First-principles data

bare amorphous HfO2, reaction [C6H6N]* + MoO2Cl2 → Cl* + [C6H6N]MoO2Cl at a full inhibitor layer of aniline (bound by aniline → C6H6N* + H*; 1.7 per nm²), 1.19 nm² cell by HSE06-D3(BJ)//r2SCAN+rVV10 (remark: not checked against measurements; one patch of a glass that a learned potential made) -> ΔE_rxn (separated reactants → adsorbed products) -1.18 eV, E(separated products) − E(separated reactants) -0.19 eV
bare TiN(100), tricarbonyl(trimethylenemethane)ruthenium adsorbed on a full inhibitor layer of pinacolborane (bound by HBpin → HBpin*; 2.2 per nm²), less one molecule per cell,, 1.78 nm² cell by transition-state theory on r2SCAN+rVV10 (remark: not checked against measurements; its electronic state is in doubt; the inhibitors move aside, over an unknown barrier; with estimated vibrations) -> activation energy for molecular desorption from the Arrhenius equation at 250 °C 1.20 eV, log10 of the prefactor of molecular desorption in s⁻¹ at 250 °C 19.3, log10 of the molecular desorption rate constant in s⁻¹ at 150 °C 5.0, log10 of the molecular desorption rate constant in s⁻¹ at 250 °C 7.8, log10 of the molecular desorption rate constant in s⁻¹ at 350 °C 9.6
bare Ru(0001), reaction Ru(acac)3 → Ru(acac)2* + acac* (Ru(acac)3 = tris(acetylacetonato)ruthenium), 1.57 nm² cell by optB88-vdW//r2SCAN+rVV10 (remark: not checked against measurements) -> ΔE_rxn (separated reactants → adsorbed products) -3.79 eV
amorphous SiO2 with 4.1 OH/nm², reaction [C6H5O]* + Ru(tmm)(CO)3 → [C6H5O]Ru(tmm)(CO)2* + CO (Ru(tmm)(CO)3 = tricarbonyl(trimethylenemethane)ruthenium) at a full inhibitor layer of phenol (bound by phenol + OH* → C6H5O* + H2O; 4.1 per nm²), 1.45 nm² periodic slab, gas held at 10 Pa by transition-state theory on rev-vdW-DF2//r2SCAN+rVV10 (remark: not checked against measurements; from a constrained structure, not a true saddle; one patch of a glass that a learned potential made; the slab has a lower form; with estimated vibrations) -> E_a(from adsorbed state, 250 °C) in the Arrhenius rate law 4.65 eV, log10 of the forward rate constant from the adsorbed state (s⁻¹) at 250 °C -32.9, log10 of the reactive sticking coefficient at 250 °C -47.3
(110)-oriented W with a (2×1) superstructure of O in threefold hollows (one O per two surface W atoms), reaction MoOCl4 → MoOCl3* + Cl*, 1.13 nm² periodic slab, gas held at 10 Pa by transition-state theory on r2SCAN+rVV10 (remark: this method missed its lab check on sticking probabilities; a structure isn't fully relaxed; includes a rearrangement of the surface; with estimated vibrations) -> E_a(from adsorbed state, 250 °C) in the Arrhenius rate law 0.07 eV, log₁₀ of the Arrhenius prefactor for the surface reaction starting from the adsorbed state, in s⁻¹, at 250 °C 13.0, log10 of the forward rate constant from the adsorbed state (s⁻¹) at 250 °C 12.4
bare Cu(111) surface, HfCl4 adsorbed on a full inhibitor layer of methanesulfonic acid (bound by MeSO3H → CH3SO3* + ½ H2; 5.4 per nm²), 1.48 nm² periodic slab, gas held at 10 Pa by transition-state theory on r2SCAN+rVV10 (remark: not checked against measurements; the reference layer relaxed to a lower form; with estimated vibrations) -> log10 of the equilibrium fractional coverage by the intact molecule at 250 °C, ignoring reactions -3.1